DFT results

When Al2Co3Fe [P4/mmm] is calculated with MGGAC, the density of states within about 0.4 eV of the Fermi level is 0.248 states/eV per atom, the spin polarisation near the Fermi level is 23.66 % and the largest spin moment on one atom is 3.030 μB.
We ran HSEsol on CoAgCu [C2/m] (remark: doubtful: the cells may be in different spin or electronic states, so their differences needn't come from the stated change) and found that its largest spin moment on one atom is 2.135 μB.
We ran r2SCAN on Ag2Ir4Ni [Cm] and found that its density of states within about 0.4 eV of the Fermi level is 1.100 states/eV per atom.
We ran BEEF-vdW on the (010) surface of Cu2I3 [Cc] (18.4 Å film) and found that its work function is 6.0 eV.